free-standing 2H-WS2 monolayer with Fe at the W site
functional: r2SCAN+rVV10
remark: a lower bound, as the guest's own compounds aren't counted; not checked against measurements
neutral defect formation energy (W-rich, Fe from bcc Fe): 3.30 eV
neutral defect formation energy (S-rich, Fe from bcc Fe): 0.75 eV